First-principles data

Ba2IrC6 in No. 225 by MS-PBEl -> formation energy per atom 1.6 eV atom⁻¹
ZnSnSeTe in No. 38 by rVV10 -> V/N 28 Å³/atom
Ta3MnO8 in Cm by DFT-PBEsol (remark: not the ground state) -> total magnetic moment per atom 0.4 Bohr magnetons per atom
Au7Ni2Sn2Sb in P-3m1, at 12 GPa by DFT-PBEsol -> electronic density of states near the Fermi level (within about 0.4 eV) 0.385 states/eV per atom
CaB2F8 in No. 164 by hybrid DFT (HSE06) -> calculated direct gap Eg,dir 10.32 eV
HfVZr3S10 in No. 156 by r2SCAN+D3(BJ) -> max. atomic spin moment ms 1.424 μ_B
Cd4Ga6O12S in No. 217 by SevenNet-l3i5+D3(BJ) (machine-learned potential) (remark: without LO-TO splitting) -> highest-frequency Γ mode without LO–TO splitting 715 cm-1
LiAgAlInS4 in No. 82 by AM05 -> effective mass of electrons 0.28 m₀
Ni3AuSn2 in P3m1 by MACE-MPA-0 (machine-learned potential) -> bulk modulus B0 105 GPa
TiCrIr6 in No. 187 by TPSS -> calculated energy band gap 0.0 eV
FeSi2 in No. 64 by hybrid DFT (HSE06) -> maximum distance from Si to its first-shell neighbors 2.562 angstrom
spinel Ni2GeO4, under uniaxial strain of +3% in the [110] direction by DFT-PBEsol -> max. atomic spin moment ms 1.545 μ_B, strain energy 5.359 meV per atom, uniaxial stress σ (positive in tension) 5.922 GPa; vs observed: unstrained Ni2GeO4 (cubic, Fd-3m): ordered moment = 2.2 μB (for Ni, 4.2 K)
Rh4NiCu5 in No. 156, at the lattice parameters of Co4NiCu5 by hybrid DFT (HSE06) -> calculated energy band gap 0.0 eV
NiSeTe in No. 198, under 7.5 GPa by DFT (r2SCAN) -> calculated energy band gap 0.0 eV
GePb3 in No. 59 by DFT-PBEsol -> electronic density of states near the Fermi level (within about 0.2 eV) 0.254 states/eV per atom
CdCoAl4O8 in No. 216 by DFT (r2SCAN) -> V/N 10 Å³/atom
Pd4NiAuSn2 in No. 47 by hybrid DFT (HSE06) -> formation energy per atom -0.5 eV atom⁻¹
Cr2CdC in No. 160 by r2SCAN+rVV10 -> calculated energy band gap 0.0 eV
RuPt8 in No. 139 by MACE-MPA-0 (machine-learned potential) -> lowest optical phonon frequency at Γ (imaginary shown as negative) 85.44 cm-1
wurtz-stannite AgCd2GaS4, -3% equibiaxial strain in (001) by DFT (r2SCAN) -> effective mass of electrons 0.17 m₀
Ag3BiSe4 in No. 215 by PET-MAD-S 1.6 (machine-learned potential) (remark: without LO-TO splitting) -> highest-frequency Γ mode without LO–TO splitting 164 cm-1
Ba3Pd2Ag2 in No. 71 by PET-OMat-S (machine-learned potential) -> bulk modulus B0 30 GPa
Na2InBiCl6 in No. 146, at the lattice parameters of Na2InBiBr6 by DFT (r2SCAN) -> effective mass of electrons 1.07 m₀
Cu5SnSi in No. 123, under uniaxial strain of -3% in the [110] direction by hybrid DFT (HSE06) -> calculated energy band gap 0.0 eV